Calculated properties

Ca5Pt4 (C2/m) was studied in PBEsol, where its theoretical energy gap equals 0.00 eV. Within LDA, NbMo (#221) is found to have a theoretical energy gap of 0.00 eV. MgZr2Mo (#123) (ε_[001] = +0.75%, uniaxial) was studied in PBEsol, where its theoretical energy gap equals 0.00 eV. Within HSE12s, Ba2OsBiO6 (#148) is found to have a theoretical energy gap of 2.18 eV. Cs2Lu2Bi2S (#139) (ε_[100] = +2.4%, uniaxial) was studied in BLYP, where its theoretical energy gap equals 0.00 eV. Within LDA, Rb2SrCdSb2 (#115) is found to have a theoretical energy gap of 0.39 eV. Within LAK, YGaO3 (Imma) is found to have a theoretical energy gap of 4.90 eV. Cs2AgRhF6 (#225) was studied in DD-r²SCANH, where its theoretical energy gap equals 5.73 eV.